Calculated properties

Crystal & Symmetry & Method & Result \\
\hline
NaSH·H$_2$O & No. 12 & r2SCAN+rVV10 & splitting of the top two valence bands 0.00 eV \\
MgAgInGa & No. 160 & r²SCAN & ρ × λ (worst axis) 19.6 ×10⁻¹⁶ Ω m² \\